Simulation summary

[r2SCAN+rVV10] non-crystalline HfO2 with 6.7 surface OH groups per square nanometer, reaction [C6H5N]H* + Y(MeCp)3 → [C6H5N]Y(MeCp)2* + MeCpH (Y(MeCp)3 = tris(methylcyclopentadienyl)yttrium) at a full inhibitor layer of aniline (bound by aniline + OH* → C6H6N* + H2O; 4.2 per nm²), cell footprint 1.19 nm² (remark: not checked against measurements; from a constrained structure, not a true saddle; one patch of a glass that a learned potential made): saddle-point energy relative to the isolated reactants = 2.90 eV, energy barrier with respect to the adsorbed state = 3.77 eV
[r2SCAN+rVV10] O-precovered Ru(0001) (θ = 0.25 ML, hcp hollows, 2×2 structure), reaction HfCl4 → HfCl3* + Cl* at a full inhibitor layer of (dimethylamino)trimethylsilane (bound by SiMe3(NMe2) → SiC3H9* + C2H6N*; 1.1 per nm²), cell footprint 1.76 nm²: net Bader charge of the reacting Ru atom at the TS = 0.24 e, net Bader charge of the reacting O atom at the TS = -1.11 e, net Bader charge of the reacting Hf atom at the TS = 2.34 e, net Bader charge of the reacting Cl atom at the TS = -0.56 e
[transition-state theory on rev-vdW-DF2//r2SCAN+rVV10] non-crystalline SiO2 with 4.1 surface OH groups per square nanometer, reaction O-[C3H9Si]* + AlHMe2 → O-AlHMe* + [C3H9Si]Me (AlHMe2 = hydridodimethylaluminium) at a full inhibitor layer of (dimethylamino)trimethylsilane (bound by SiMe3(NMe2) + H* → SiC3H9* + C2H7N; 2.8 per nm²), 1.45 nm² surface unit cell, gas-phase pressure of 10 Pa (remark: not checked against measurements; one patch of a glass that a learned potential made; the slab has a lower form; with estimated vibrations): log10 of the forward rate constant from the adsorbed state (s⁻¹) at 250 °C = 0.9
[transition-state theory on rev-vdW-DF2//r2SCAN+rVV10] bare W(110) slab, reaction [C2H5O]* + HfI4 → I* + [C2H5O]HfI3 at a full inhibitor layer of ethanol (bound by EtOH → C2H5O* + ½ H2; 6.7 per nm²), 1.48 nm² surface unit cell, gas-phase pressure of 10 Pa (remark: not checked against measurements; a lower path may exist; from a constrained structure, not a true saddle; the separated products may be too high; the top may be a constrained point on the way into the layer; with estimated vibrations): log10 of the net turnover frequency in s⁻¹ at 150 °C, neglecting competing reactions = -11.4, log10 of the net turnover frequency in s⁻¹ at 250 °C, neglecting competing reactions = -9.6, log10 of the net turnover frequency in s⁻¹ at 350 °C, neglecting competing reactions = -8.4
[transition-state theory on r2SCAN+rVV10] bare TiN(100), bis(ethylcyclopentadienyl)ruthenium adsorbed on a full inhibitor layer of phenylphosphonic acid (bound by PhPO3H2 → PC6H6O3* + ½ H2; 4.5 per nm²), 1.78 nm² cell, gas at 10 Pa (remark: not checked against measurements; its electronic state is in doubt; with estimated vibrations): log₁₀ of the equilibrium fractional surface coverage of the undissociated molecule at 250 °C, reactions excluded = -8.1
[transition-state theory on rev-vdW-DF2//r2SCAN+rVV10] bare Cu(111), reaction Ta(NtBu)(NMe2)3 → Ta(NtBu)(NMe2)2* + NMe2* (Ta(NtBu)(NMe2)3 = (tert-butylimido)tris(dimethylamido)tantalum) at a full inhibitor layer of butanethiol (bound by BuSH → C4H9S* + ½ H2; 6.1 per nm²), less one molecule per cell,, 1.48 nm² cell, gas at 10 Pa (remark: not checked against measurements; a surface atom is drawn up, over an unknown barrier; an inhibitor lifts off the surface, over an unknown barrier; an unconfirmed saddle; includes a rearrangement of the surface; the inhibitors move aside, over an unknown barrier; with estimated vibrations): log10 of the forward rate constant from the adsorbed state (s⁻¹) at 250 °C = -10.4